Computed values

α-quartz SiO2(10-10) with 7.6 vicinal silanols per nm², etch step (*O)SiF3 + HCl(g) → *OH + SiClF3(g) (HCl breaking the last Si-O back bond; once the site has reacted with 2 HF), in-plane cell area of 1.31 nm²; transition-state theory on HSE06-D3(BJ)//r2SCAN+rVV10 (remark: r2SCAN+rVV10 missed its lab check on barriers; a higher saddle may lie on the way); log10(r/s⁻¹) for barrier crossing per vacant site from the gas at 1 Torr and 25 °C: -16.9; log10(r/s⁻¹) for barrier crossing per vacant site from the gas at 1 Torr and 250 °C: -8.9; log10(r/s⁻¹) for barrier crossing per vacant site from the gas at 1 Torr and 600 °C: -4.5; log10 of the rate constant in s⁻¹ for passage from the adsorbed state through the TS at 25 °C: -12.7; log10 of the rate constant in s⁻¹ for passage from the adsorbed state through the TS at 250 °C: -2.2; log10 of the rate constant in s⁻¹ for passage from the adsorbed state through the TS at 600 °C: 3.4
clean alpha-Al2O3 (1-102), ordered monolayer of the carboxylic acid C7H6O2 (R-COOH → RCOO* + H*, R = phenyl, H* on a surface anion); rev-vdW-DF2 (remark: this kind of calculation missed its lab check); packing density with the lower energy per molecule (2.74 vs. 4.11): 4.11 molecules/nm²
barium stannate [Pm-3m, No. 221], cubic perovskite structure, stretched along [111] with the remaining stresses relaxed to zero; r2SCAN; small-strain Young's modulus: 256 GPa
unmodified nickel (111), ordered monolayer of the thiol C11H24S (R-SH → RS* + ½ H2, R = undecyl), grafting density 4.81 molecules/nm², 1 per simulation cell; BEEF-vdW on rev-vdW-DF2 geometries (remark: not checked against measurements; uncertain by about 0.2 μB); coating-induced spin moment change of the ferromagnetic slab: -0.4 μB per molecule
zircon-type ZrSiO4, P interstitial defect; DD-RSH-CAM (remark: the guest may have taken a host atom's site); nearest-neighbor P-O distance (charge state +5): 1.48 angstrom
Mn atom replacing Si at the coincident-lattice interface between tetragonal MoSi2(110) and the Si-terminated (111) face of 3C-SiC, Γ = 1/0.71 atoms/nm², 4:9 interface supercell, twisted by 0.1°, SiC lattice strained -2% and -2.3%; r2SCAN (remark: not checked against measurements; an idealized interface, with no sites tried inside the SiC); free-surface segregation energy (substitutional, bulk MoSi2 reference, solute on the MoSi2 fracture face, negative = binding): -1.34 eV
monoclinic gallium(III) oxide, substitutional Hg on the Ga site, charge 0, spin 1/2, on the Ga site with 6 O at a mean 2.00 Å, about C1 symmetry, nucleus: Hg with 6 O at 2.10 to 2.40 Å, part of the defect and with the most spin; r2SCAN on HSE06 geometries (remark: the isotropic part lacks core polarization); isotropic ¹⁹⁹Hg hyperfine coupling a: -1417 MHz; anisotropic ¹⁹⁹Hg hyperfine constant b (A∥ = a + 2b): -150 MHz
titanium disilicide [Cmcm, No. 63], (100) cleavage, C49 structure, axes a < c < b, cut through an atomic plane whose atoms are split between the two faces, 1 Ti + 1 Si per cell outermost on one face and 1 Ti + 3 Si per cell on the other; PBEsol on rescaled r2SCAN geometries (remark: not checked against measurements); relaxed cleavage energy (sum over both faces, 1×1 cell): 4.55 J/m²
bare 4H-polytype SiC(11-20), Cl atom (bonded to Si of the surface) of reacted HCl (split into Cl (on Si) and H (on C)), at a coverage of 0.93/nm²; r2SCAN ΔSCF on r2SCAN+rVV10 geometries (remark: other products may be lower); EB(Cl 2p3/2) (adsorbate-free surface E_vac = 0, calibrated to one experimental line): 204.06 eV
surface reaction CH2C(C)CH2* → CH2C(C)CH* + H* on aluminum-terminated D023-ZrAl3(110); optB88-vdW//rev-vdW-DF2 (remark: the same calculation in rev-vdW-DF2 missed its lab check); activation energy from the adsorbed reactant: 1.36 eV
a-Ga-Zn-O (cation ratio Ga:Zn = 2:1), O atom (neighbours Ga at 1.86 Å (which has 3 O), Ga at 1.87 Å (4 O), Ga at 2.06 Å (5 O); 2.69 Å from the defect) at an O vacancy with one H 3.6 Å away (charge 0; as H on metal; the missing O was bonded to 2 Ga and 1 Zn; the metals nearest to the vacant site are Ga at 1.6 Å, Ga at 1.8 Å, Zn at 2.1 Å, Ga at 3.2 Å and Ga at 3.3 Å); HSE06 on r2SCAN geometries (remark: a learned potential made the glass; this form is never the stable one in HSE06); s contribution to the local spin moment in the PAW sphere: 0.006 electrons; p-electron spin moment of the atom within its PAW sphere: 0.065 electrons
bcc iron, substitutional W; RPBE (remark: this method missed its lab check); elastic dipole P, with Pij = P δij (positive for expansion of the host): 7.1 eV
In-Ga-Zn oxide (amorphous, 3:2:1 metal atomic ratio), O atom (bonded to 2 In and 1 Ga at 1.82 to 2.22 Å), pristine, quenched model 7; HSE06 on r2SCAN geometries (remark: such values missed their lab check; a learned potential made the glass; the sign means little, as η is near 1); ¹⁷O C_Q: -5.16 MHz
ordered GeSe0.75S0.25 [P-1, No. 2], substitutional B on the S site, ordered alloy, under the most favorable growth conditions for the defect, Δμ_B = -0.38 eV and Δμ_S = -0.6 eV relative to the elemental phases; r2SCAN+rVV10 with HSE06 band edges (remark: not checked against measurements); E_f(q = +3, EF = E_VBM): 3.37 eV; E_f(q = +2, EF = E_VBM): 3.47 eV
gas-phase dissociative ionization e⁻ + Co(NH2)(cod) → Co(cod)⁺ + NH2 + 2 e⁻, cod: 1,5-cyclooctadiene; r2SCAN-D4//ωB97X-D3(BJ) (remark: not checked against measurements); 0 K thermochemical threshold energy: 8.69 eV
O3 on the InP(100) 2×2 reconstruction, P-dimer terminated, one H per dimer, molecularly adsorbed at 0.72 per nm²; HSE06-D3//r2SCAN+rVV10 (remark: not checked against measurements; at best metastable, as a reacted form is lower in r2SCAN+rVV10; a bond of the surface opens); energy of adsorption, negative when adsorption is favorable: -2.65 eV
isolated W adatom on Cu(111) with 25% Zr in the top layer; r2SCAN+rVV10 (remark: the added element's arrangement is assumed); adatom–Cu bond length (shortest) at the lowest-barrier diffusion transition state: 2.31 angstrom; saddle-point height over the outermost atom of the clean surface, lowest-energy hopping path: 1.30 angstrom; Bader charge at the transition state for the most favourable hop: -0.49 e; absolute value of the Hirshfeld-projected spin moment on the adatom, easiest-hop TS: 0.00 μ_B
Ge(001)-(2×1):H surface, apart from the reacting sites, reaction Si2H6(g) → SiH3* + SiH3* (dissociative adsorption; SiH3 goes to the Ge atom and SiH3 to the Ga atom) at the two atoms of one dimer (bare Ge and bare Ga), surface supercell of 2.56 nm²; r2SCAN+rVV10; product-state bond length of the newly formed Si–Ge bond: 2.37 angstrom; product-state bond length of the newly formed Si–Ga bond: 2.39 angstrom
amorphous In-Ga-Zn oxide (In:Ga:Zn = 1:3:6), O atom (bonded to 1 In and 2 Ga at 1.84 to 2.14 Å), defect-free, quenched sample 6; HSE06 on r2SCAN geometries (remark: such values missed their lab check; a learned potential made the glass); ¹⁷O C_Q: 5.43 MHz
ruthenium [P63/mmc, No. 194], gallium atoms randomly occupying ruthenium lattice sites, 12.0 defects per 100 lattice sites; PBEsol; atomic RMSD from ideal lattice sites: 0.05 angstrom; largest eigenvalue of the strain tensor relative to the volume-matched perfect crystal, in any cell, accurate to within 2 points: 0.7 %
low-density non-crystalline InGaZnO4 (mass density 5.53 g/cm³), O atom (bonded to 1 In and 2 Ga; 3.09 Å from the defect) (the higher in coupling of 2 such) at an O vacancy with one H 2.7 Å away (charge -1; as H on metal; the missing O was bonded to 1 Ga and 2 Zn; the metals nearest to the vacant site are Ga at 1.4 Å, Zn at 1.8 Å, Ga at 2.9 Å, Zn at 3.4 Å and Ga at 3.7 Å); LAK on r2SCAN geometries (remark: such values missed their lab check; a learned potential made the glass; metals trap two of the electrons, and in HSE06 such forms are almost never as stable as charge +1); ¹⁷O C_Q: 5.28 MHz
Sb3 adsorbed on clean wurtzite ZnO(10-10), most stable three-dimensional or standing geometry; r2SCAN+rVV10; r_min(Sb-Sb) within the cluster: 2.70 angstrom; d_min to surface O: 2.04 angstrom; qB(cluster): 0.47 e; Hirshfeld-partitioned net spin moment on the supported cluster: 0.8 μ_B; adhesion energy relative to the free cluster frozen in its supported geometry (positive = bound): 3.10 eV
amorphous In-Ga-Zn oxide (In:Ga:Zn = 10:1:1), Ga atom (with a share of the trapped electrons; neighbours O at 1.87, 1.88 and 1.89 Å; nearest metal In at 2.76 Å; 1.61 Å from the defect) at an O vacancy with one H 2.5 Å away (charge -1; as H on metal; the missing O was bonded to 2 In and 1 Ga; the metals nearest to the vacant site are In at 1.4 Å, Ga at 1.6 Å, In at 2.2 Å, In at 3.2 Å and In at 3.5 Å); r2SCAN (remark: such values missed their lab check; a learned potential made the glass; metals trap two of the electrons, and in HSE06 such forms are almost never as stable as charge +1); gallium-71 quadrupolar coupling C_Q: -13.8 MHz; asymmetry parameter η of the electric field gradient tensor: 0.54
interstitial-type Ga defect near the boundary of non-crystalline HfO2 on non-crystalline In3GaZn2O8, 3.5 Å into the amorphous HfO2 from interface 1, bonded to 5 O at charge +3, bonded to 1 Hf + 3 O at charge +1; HISS (remark: one site in one model; not converged with the cell's size; the same calculation in HSE06 missed its lab check); effective U for charge state +2: -1.18 eV
In-Ga-Zn oxide (amorphous, 4:1:1 metal atomic ratio), O atom (bonded to 4 In; 3.15 Å from the defect) at interstitial H (charge -1; as a hydroxyl; nearest metals Zn at 2.3 Å, In at 2.6 Å, In at 2.6 Å, Zn at 2.9 Å and In at 3.0 Å); r2SCAN (remark: not checked against measurements; a learned potential made the glass; it may ionize in a larger cell; metals trap two of the electrons, and in HSE06 such forms are almost never as stable as charge +1; without the cell's charged background, about 0.2 eV higher per unit of positive charge; with the core hole its sign may differ); initial-state O 1s core-level binding energy shift relative to the O average in the defect-free film: 0.09 eV; defect-induced initial-state shift in the O 1s binding energy of the same atom: -0.01 eV
In-Ga-Zn oxide (amorphous, 2:1:1 metal atomic ratio), Ga atom (bonded to 4 O; 2.87 Å from the defect) at an O vacancy with one H 2.9 Å away (charge -1; as H on metal; the missing O was bonded to 2 In, 1 Ga and 1 Zn; the metals nearest to the vacant site are Ga at 1.6 Å, In at 1.9 Å, Zn at 2.3 Å, In at 2.3 Å and Zn at 3.0 Å); r2SCAN (remark: such values missed their lab check; a learned potential made the glass; it may ionize in a larger cell; metals trap two of the electrons, and in HSE06 such forms are almost never as stable as charge +1; the sign means little, as η is near 1); gallium-71 quadrupolar coupling C_Q: -15.5 MHz; asymmetry parameter η of the electric field gradient tensor: 0.95
clean TiN(100) surface, surface Ti atom (bonded to H and 5 N; 0.1 Å below the adsorbate-free surface's top heavy atom; one of 3 alike) beside the adsorbed product of the step SiH3* → SiH2* + H* (earlier: SiH3(NiPr2) dissociates at its bond to NiPr2), at a coverage of 0.86/nm²; r2SCAN ΔSCF on r2SCAN+rVV10 geometries (remark: its lab check passed, but had no case like this; the product may have lower forms); Ti 2p3/2 binding energy shift relative to the substrate peak: 0.08 eV; Ti 2p3/2 CLS in the initial-state approximation, relative to the substrate peak: 0.14 eV; ΔBE_final(Ti 2p3/2) vs. substrate peak: -0.06 eV
surface step Co(CH3C(O)CHC(CH2)O)(acac)2* → Co(acac)2* + CH3C(O)CHC(CH2)O* on the Co(0001) surface, acac: acetylacetonate; harmonic transition-state theory on rev-vdW-DF2 (remark: this method missed its lab check on barriers; close to its periodic image, so may depend on the cell's size; only an estimate, as no saddle converged); log10(k1/s⁻¹), forward step, T = 200 °C: -0.8; log10(k1/s⁻¹), forward step, T = 300 °C: 1.3; log10(k1/s⁻¹), forward step, T = 400 °C: 2.7; log10 of the backward rate constant in site⁻¹ s⁻¹ at 300 °C and unit coverages: -1.3
the reaction NH2N* → NH2* + N* on Rh(100); optB88-vdW//rev-vdW-DF2 (remark: the same calculation in rev-vdW-DF2 missed its lab check); activation energy from the adsorbed reactant: 0.59 eV
breaking of the Si-N bond by HF2⁻(aq) in SiN_x modeled as the cluster SiF3-NHSiH3, etchant 1 mol dm⁻³, 1 additional explicit solvent water, associative mechanism; LC-ωPBE-D3(BJ)/SMD//B3LYP-D4 (remark: this method missed its lab check; with so few waters the barrier may be far off; ωB97M-V's Si-N barriers are far below those from measured etch rates); activation free energy at 25 °C (largest rise from the reactants or any earlier minimum): 30.5 kJ/mol; per-bond log10 TST rate (rate in s⁻¹) for 1 M etchant at T = 25 °C: 7.4
β-Si3N4(0001) functionalized with NH2 at 6.0/nm² and NH at 6.0/nm², band of the bend of NH bonded to two Si (one mode per cell) at the reacting site before the step N-HfCl3* + N2H4 → N-HfCl2(NHNH2)* + HCl (earlier: HfCl4 binds at N-H and loses Cl as HCl), simulation cell of 1.5 nm²; PBEsol (remark: not checked against measurements); surface-normal component of the infrared intensity per cell: 5.4 km/mol
niobium nitride [P-6m2, No. 187], Mn solute, chemical-potential range limited by precipitation of the pure elements or by vacancies forming spontaneously, without other compounds as competing phases; optB86b-vdW on r2SCAN geometries (remark: the same calculation in r2SCAN missed its lab check); activation energy for Nb-vacancy-mediated diffusion at equilibrium under Nb-rich conditions, referenced to the most stable site: 6.23 eV; activation energy for Nb-vacancy-mediated diffusion at equilibrium under N-rich conditions, referenced to the most stable site: 3.56 eV